Simulation summary

When trigonal Zn2HgCdS4 (#156) ((0001) biaxial strain, ε = -1%) is calculated with GLLB-SC, the theoretical E_g (direct) is 1.670 eV.

We ran DFT-PBEsol on fluorite-type CoSi2 (Fm-3m) (-0.5% biaxial strain in the (001) plane) and found that its N(E) within ~0.2 eV of E_F is 0.339 states/eV per atom, its average v_F is 7.554 10⁵ m/s, its strain energy E_s is 0.503 meV atom⁻¹ and its average of the two in-plane principal stresses (tension taken as positive) is -1.182 GPa.

When rhombohedral Mg7SeTe6 (#166) ((0001)-plane biaxial strain: +2.4%, cell clamped out of plane) is calculated with DFT-PBE, the reciprocal of the direction-averaged inverse hole effective mass is 0.264 m₀, the strain energy E_s is 10.17 meV atom⁻¹ and the average of the two in-plane principal stresses (tension taken as positive) is 2.519 GPa.

We ran vdW-DF-C09 on orthorhombic Zn2CdCaO4 (#38) ((010) biaxial strain, ε = +1.5%) and found that its CBM effective mass is 0.20 m₀.

When rhombohedral SnMg2GeO6 (#146) is calculated with DFT-PBE, the theoretical band-gap energy is 3.26 eV.

We ran LAK on trigonal SnMoS2Se2 (#156) (at the lattice parameters of ZrSnS2Se2) and found that its N(E) within ~0.4 eV of E_F is 0.288 states/eV per atom, its spin polarization P close to the Fermi level is 90.83 % and its maximum spin magnetic moment on a single atom is 2.126 Bohr magnetons.

We ran PET-OMAD-S (machine-learned potential) on SrTaP2Cl (Ima2) (+1.2% biaxial strain in the (001) plane) and found that its cell volume per atom is 22.9 A^3/atom.

We ran vdW-DF-cx on cubic MoCuCsS4 (#216) and found that its CBM effective mass is 1.11 m₀.

We ran TPSS on tetragonal GeBi2Se2Te2 (#119) (remark: doubtful: it includes the strain energy of another functional's geometry) and found that its ΔH_f is -0.14 eV/atom.

When Zr2V2WRe (C2/m) is calculated with DFT (r2SCAN), the N(E) within ~0.2 eV of E_F is 0.768 states/eV per atom.

When rhombohedral Cs2Rb2PBr (#166) (at the lattice parameters of Rb2Cs2PCl) is calculated with DFT-PBE, the bulk modulus is 10 GPa.

When monoclinic InSc3Y4N8 (#10) is calculated with DFT-PBE (remark: doubtful: it includes the strain energy of another functional's geometry), the ΔH_f is -1.71 eV/atom.